Simulation summary

At the PBE+D3(BJ) level, hexagonal AlPN2 [P-6m2] shows a density of states within about 0.2 eV of the Fermi energy of 0.380 states/eV per atom and a mean Fermi speed of 5.032 10⁵ m/s.
At the GGA-PBE level, TiO2(B) [C2/m] shows a computed direct gap Eg,dir of 2.929 eV. Measurements on TiO2 (anatase, I41/amd) find a smallest direct gap of 3.5 eV.
According to GGA-PBEsol, rhombohedral GaB12C2 [R-3m] (remark: doubtful) has an average distance from the Ga site to its 2 nearest neighbors of 1.862 Å.
At the r²SCAN+D3(BJ) level, orthorhombic AlBN2 [Imm2] (+1.6% uniaxial strain parallel to [010]) shows a cell volume per atom of 10 A^3/atom.
At the rSCAN level, trigonal In2GaAl3N6 [P3m1] shows an average electron effective mass of 0.36 m_e.
At the GGA-PBE level, orthorhombic MnFe3Pt2Co2 [Pmmm] shows a computed energy band gap of 0.0 eV.
According to PBE+D3, In2Ga3PAs4 [R3m] has a computed energy band gap of 0.0 eV.
At the GGA-PBE level, Ta2VSi6 [C222] shows a cell volume per atom of 14 A^3/atom.